* PtPdSi (platinum palladium silicide) [I$\bar{4}$m2, no. 119], neutral V$_{\mathrm{Pt}}$, 24-atom cell, from the pure elements: DFT (PBE) (remark: doubtful: it includes the strain energy of another functional's geometry) defect formation energy 1.89 eV
* Hf$_{2}$CN [R$\bar{3}$m, no. 166], neutral C$_{\mathrm{N}}$, 28-atom cell, from the pure elements: MACE-MPA-0 (machine-learned potential) defect formation energy 1.48 eV
* PtSSe [P$\bar{3}$m1, no. 164], neutral S$_{\mathrm{i}}$, 24-atom cell, from the pure elements: PBE+D3(BJ) defect formation energy 2.59 eV
* TiSnS$_{3}$Se [P3m1, no. 156], neutral Se$_{\mathrm{S}}$ (site 1 of 6), 36-atom cell, from the pure elements: DFT (LDA) (remark: doubtful: it includes the strain energy of another functional's geometry) defect formation energy 0.43 eV
* TiS2 [P-3m1], neutral Ti interstitial, 27-atom cell, Ti-rich: PET-OMat-S (machine-learned potential) (remark: doubtful: it includes the strain energy of another functional's geometry) defect formation energy -2.73 eV
* ordered Ga$_{0.2}$Al$_{0.8}$As$_{0.6}$Sb$_{0.4}$ [Cm, no. 8], neutral V$_{\mathrm{Al}}$ (next to 2 As and 2 Sb), 30-atom cell, from the pure elements: DFT (r2SCAN) defect formation energy 3.23 eV
* B3P2As [I-4m2], neutral B vacancy (next to 2 As and 2 P), 30-atom cell, from the pure elements: MS2 (remark: doubtful: it includes the strain energy of another functional's geometry) defect formation energy 3.74 eV
* PbSn$_{2}$SSe$_{2}$ [P$\bar{3}$m1, no. 164], neutral V$_{\mathrm{Sn}}$, 24-atom cell, from the pure elements: PET-OMat-S (machine-learned potential) defect formation energy 0.91 eV